Simulation summary

silicon dangling bond with three silicon neighbors after hydrogen addition, close to the interface of HfSiO4 with Si(001), 0.7 Å beneath the top (001) surface of Si in contact with HfSiO4, interface 1
functional: r2SCAN
remark: one site in one model; a lower structure may be missing; the same calculation in HSE06 missed its lab check
energy released on binding a free H atom, with the defect in charge state 0 both before and after: 3.43 eV
hydrogen binding energy referenced to the free atom for a Fermi level at the silicon valence band edge (positive when bound): 3.43 eV
energy required to remove H as a free atom with EF at the center of the Si bandgap: 3.43 eV
binding energy relative to an isolated H atom with the Fermi level at the Si conduction band minimum (positive = bound): 3.34 eV

an O vacancy with added H near the interface of amorphous HfO2 on amorphous Al2O3, 5.0 Å into the amorphous Al2O3 from interface 1
functional: HSE06
remark: one site in one model; the defect moves or rebonds away from this site; an unsure charge correction; a lower structure may be missing; the passivant doesn't stay bonded at the defect; includes a wider rearrangement of the stack; its depth differs with its charge; not checked against measurements
dissociation energy for release of a free H atom, EF = E_VBM of a-HfO2: 5.29 eV
energy released on binding a free H atom, with the Fermi level at mid-gap of amorphous HfO2: 2.51 eV

N on Si's site with added H near the interface of Si3N4 on Si(001), 2.1 Å into the Si from interface 1
functional: HSE06
remark: one site in one model; includes a wider rearrangement of the stack; its depth differs with its charge; not checked against measurements
energy released on binding a free H atom, with the defect in charge state -1 both before and after: 2.82 eV

a Ga vacancy with added H near the interface of amorphous HfO2 on amorphous InGaZnO4, 1.0 Å into the amorphous InGaZnO4 from interface 1
functional: HSE06
remark: one site in one model; includes a wider rearrangement of the stack; an unsure charge correction; not checked against measurements
energy released on binding a free H atom, with the defect in charge state +3 both before and after: 4.87 eV
energy released on binding a free H atom, with the defect in charge state +2 both before and after: 4.51 eV